DFT results

SbAsO3, 2D slab by HSE06 -> ionization potential (IP) 6.68 eV
Rb2KTcO4 (I-4), (100) surface, 6.3 Å film by SCAN+rVV10 -> ionization potential (IP) 2.71 eV
orthorhombic ordered Cd0.5Zn0.5O (Cmc21, orthorhombic), (010) surface plane, 19.0 Å thick film by BEEF-vdW -> ionization potential (IP) 5.57 eV
Cd2ZnSeTe2 (I-4m2), (100) surface, 8.8 Å film by rVV10 -> ionization potential (IP) 5.35 eV
LiScI4 (C2/m), sheet, 2 layers by sX-LDA -> ionization potential (IP) 6.78 eV
rhombohedral K2MnGeF6 (R-3, rhombohedral), (10-10) surface plane, 7.0 Å thick film by HSE06 -> ionization potential (IP) 5.77 eV
AuNbS3 (P21/m), sheet, 2 layers by r2SCAN+D3(BJ) -> ionization potential (IP) 5.76 eV
orthorhombic Rb2MgHF3 (Immm, orthorhombic), (100) surface plane, 6.1 Å thick film by HSE06 -> ionization potential (IP) 5.31 eV
rhombohedral NaCd4P3 (R-3m, rhombohedral), (11-20) surface plane, 4.3 Å thick film by PBEsol -> ionization potential (IP) 3.61 eV
monoclinic ordered NaCl0.8Br0.2 (C2/m, monoclinic), (110) surface plane, 3.8 Å thick film by v2-sregTM -> ionization potential (IP) 6.69 eV
GdTlSe2 (R-3m), (11-20) surface, 4.1 Å film by LDA+U+SOC -> ionization potential (IP) 5.41 eV
monoclinic TlCl2Br (Cm, monoclinic), 2D slab, 2 layers thick by HISS+SOC (remark: doubtful) -> ionization potential (IP) 8.34 eV
Li2TlAsS4 (I-42m), (100) surface, 6.6 Å film by TM -> ionization potential (IP) 5.98 eV
trigonal Rb2NaIrCl6 (P-3m1, trigonal), (11-20) surface plane, 14.0 Å thick film by rVV10 -> ionization potential (IP) 5.34 eV
monoclinic Tl2HfSe3 (P21/m, monoclinic), (010) surface plane, 5.9 Å thick film by HISS -> ionization potential (IP) 5.92 eV
orthorhombic Ca3InN3 (Cmcm, orthorhombic), (001) surface plane, 12.5 Å thick film by HISS -> ionization potential (IP) 4.23 eV
rhombohedral Mg2Cd3S4Se (R3m, rhombohedral), (11-20) surface plane, 8.2 Å thick film by HSE06 -> ionization potential (IP) 6.59 eV
monoclinic AgNCO (P21/m, monoclinic), 2D slab, 1-layer by HISS -> ionization potential (IP) 8.42 eV
orthorhombic lithium aluminum selenide (Pna21, orthorhombic), (010) surface plane, 16.5 Å thick film by HSE06 -> ionization potential (IP) 6.86 eV
tetragonal Hf2FePtSb2 (I-42d, tetragonal), (110) surface plane, 10.9 Å thick film by HSE06 -> ionization potential (IP) 4.28 eV
tetragonal Cs2PdI2Cl4 (I4/mmm, tetragonal), (100) surface plane, 4.0 Å thick film by HSE06 -> ionization potential (IP) 6.99 eV
monoclinic WMo2Se3Te3 (Cm, monoclinic), 2D slab, 2 layers thick by r2SCAN+D3(BJ) (remark: doubtful) -> ionization potential (IP) 4.76 eV
tetragonal Na4SnSe4 (P-421c, tetragonal), (101) surface plane, 10.8 Å thick film by HSE06 -> ionization potential (IP) 5.30 eV
monoclinic CsAuSe3 (C2/c, monoclinic), (100) surface plane, 9.1 Å thick film by PBEsol -> ionization potential (IP) 4.60 eV
InAlN2 (Pna21), (010) surface, 10.0 Å film by AM05 -> ionization potential (IP) 5.32 eV
monoclinic K2HOBr (P21/m, monoclinic), (100) surface plane, 6.3 Å thick film by PBEsol -> ionization potential (IP) 4.48 eV
Ag2HgSiSeTe3 (Cm), (010) surface, 8.8 Å film by PBEsol -> ionization potential (IP) 5.33 eV
tetragonal Ba2InO3Br (P4/nmm, tetragonal), (100) surface plane, 6.4 Å thick film by PBEsol -> ionization potential (IP) 4.65 eV
titanium trisulfide, neutral sulfur antisite on the titanium site in a sheet, 32-atom simulation cell by r2SCAN (remark: doubtful) -> ionization potential (IP) 5.21 eV
orthorhombic KLiCu2Cl4 (I222, orthorhombic), (001) surface plane, 12.0 Å thick film by LDA -> ionization potential (IP) 5.46 eV
InAlS3, sulfur-site selenium (site 1 of 3) in a sheet, 1/24 substitution by SCAN -> ionization potential (IP) 7.09 eV
CaPS3 (R-3), sheet, 4 layers by HISS -> ionization potential (IP) 7.93 eV